Simulation summary

Crystal; Case; Functional; Remark; Result
surface reaction Ni(CH2CHCH2)* ⟶ Ni* + CH2CHCH2* over Si-terminated NiSi2 (111) bearing 7.8 Si per nm² of precoverage; 1.15 nm² cell; optB88-vdW//rev-vdW-DF2; "the same calculation in rev-vdW-DF2 missed its lab check on clean surfaces' barriers; the surface itself rearranges; the saddle has no imaginary mode on a rigid slab; DFT didn't follow the whole path"; "barrier height from the adsorbed reactant to the transition state 1.15 eV; transition-state energy relative to the separately adsorbed products 1.43 eV"
*Mo(CH2CHCHCH2)3 → *Mo(CH2CHCHCH2)2(CH2CHCCH2) + *H on Mo(110) predosed with hydrogen to 11.4 atoms nm⁻²; 1.75 nm² cell; optB88-vdW//rev-vdW-DF2; the same calculation in rev-vdW-DF2 missed its lab check on clean surfaces' barriers; "barrier height from the adsorbed reactant to the transition state 0.61 eV; TS energy vs. gas-phase reactant -2.10 eV"
surface reaction Rh(CH2CHCH2)(CO)2_ads → Rh(CH2CHCH2)(CO)_ads + CO_ads on Rh(211) with a H precoverage of 11.2 × 10¹⁴ atoms/cm²; 1.07 nm² cell; RPBE//rev-vdW-DF2; -; "barrier height from the adsorbed reactant to the transition state 0.18 eV; TS energy vs. gas-phase reactant -0.95 eV"
reaction Ni(CH2CHCH2)(Cp)* → Ni(CH2CHCH)(Cp)* + H* on Ni/Si-terminated NiSi(111) precovered with 1.7 CH2CHCH2 per nm²; 1.16 nm² cell; optB88-vdW//rev-vdW-DF2; the same calculation in rev-vdW-DF2 missed its lab check on clean surfaces' barriers; "barrier height from the adsorbed reactant to the transition state 1.22 eV; TS energy vs. gas-phase reactant -0.79 eV"
HF* → F* + H* elementary step on the (111) facet of TiSi2 in the C54 structure (Si termination, 15.4 F/nm² precoverage); 1.36 nm² cell; rev-vdW-DF2; "this method missed its lab check on clean surfaces' barriers; the surface itself rearranges; the layer rearranges into a lower form than its reference; the layer has a lower arrangement that the search missed; counts from the reactant's rearranged layer; may include a further rebuilding of the surface"; barrier height from the adsorbed reactant to the transition state 0.60 eV
dissociation of adsorbed SiFI into adsorbed SiI and F on the Si/Ti-terminated Ti5Si3(0001) surface; -; RPBE//rev-vdW-DF2; "the program warned about an electronic state; the barrier may be too low, as DFT didn't follow the whole path"; barrier height from the adsorbed reactant to the transition state 0.28 eV
the reaction RhCl3* → RhCl2* + Cl* on Al/Rh-terminated RhAl(110) precovered with 11.9 H per nm²; 1.01 nm² cell; r²SCAN+rVV10//rev-vdW-DF2; "the same calculation in rev-vdW-DF2 missed its lab check on clean surfaces' barriers; it may split as it lands"; barrier height from the adsorbed reactant to the transition state 0.51 eV
RuF5(ads) → RuF4(ads) + F(ads) on Al-terminated RuAl(100) at an F precoverage of 11.2 nm⁻²; 1.07 nm² cell; r²SCAN+rVV10//rev-vdW-DF2; "the same calculation in rev-vdW-DF2 missed its lab check on clean surfaces' barriers; the surface itself rearranges; the layer rearranges into a higher form than its reference, and a lower one may exist"; "barrier height from the adsorbed reactant to the transition state 0.60 eV; transition-state energy relative to the separately adsorbed products 1.97 eV; ΔΔE_TS (covered − clean, each vs. gas phase) 3.16 eV"